Within TASK, a Si dangling bond (backed by three Si, a centre of the Pb family) with B in place of the Si near the interface of model 3 of the SiO2/Si(001) interface (0.9 angstroms inside the silicon from interface 1) (remark: one site in one model; the same calculation in HSE06 missed its lab check) is found to have a (0/-1) charge transition level above the Si VBM of 0.89 eV.